* AgBe3AlO5 in R3m: PET-OMAD thermal pressure coefficient at room temperature from a machine-learning potential 4.31 MPa/K
* Fe1 Nb1 O4 in C2/m, #12: PET-OMat thermal pressure coefficient at room temperature from a machine-learning potential 1.89 MPa/K
* Nd2 O7 Si2 in C2/m, #12: PET-OMat thermal pressure coefficient at room temperature from a machine-learning potential 0.61 MPa/K
* Nb1 O1 in Pm3̄m, #221: PET-OMAD thermal pressure coefficient at room temperature from a machine-learning potential 3.86 MPa/K